First-principles data

formula  symmetry  theory  result
NaAgO2  Pnma  r2SCAN meta-GGA  theoretical density 5.27 g/cm³; formation energy with respect to competing phases 46 meV/atom; cohesive energy 3.18 eV atom⁻¹
La2CBr2  R-3m  derived from a calculation of effective masses (r2SCAN on HSE06+D3's structure, without spin-orbit coupling)  electron effective mass averaged in the layer plane from r2SCAN 0.48 m₀